Calculated properties

1. In4 Mg5 Zn2 [Pbam, #55]: r²SCAN colour parameter L* 92, CIELAB red-green coordinate a* 2, yellowness (b*) -1, chroma C* 3
2. Ag1 La5 Te4 [Immm, #71]: r2SCAN+rVV10 colour parameter L* 53, CIELAB red-green coordinate a* 6, yellowness (b*) -4, chroma C* 7
3. Zr2Ni12P7 [P-6]: r²SCAN colour parameter L* 73, CIELAB red-green coordinate a* 1, yellowness (b*) 4, chroma C* 4
4. PtAu4 [I4/m]: r²SCAN colour parameter L* 79, CIELAB red-green coordinate a* 0.00, yellowness (b*) 1, chroma C* 1
5. Fe3 Ir1 Nb2 [P6_3/mmc, #194]: r²SCAN colour parameter L* 81, CIELAB red-green coordinate a* 0.00, yellowness (b*) 4, chroma C* 4
6. Cu5 Pd1 Pt2 [I4/mmm, #139]: r²SCAN colour parameter L* 84, CIELAB red-green coordinate a* 0.00, yellowness (b*) 7, chroma C* 7
7. Pd8AuBi2 [Imm2]: r²SCAN colour parameter L* 82, CIELAB red-green coordinate a* 0.00, yellowness (b*) 5, chroma C* 5
8. Pd8InGa2 [C2/m]: r²SCAN colour parameter L* 81, CIELAB red-green coordinate a* 0.00, yellowness (b*) 4, chroma C* 4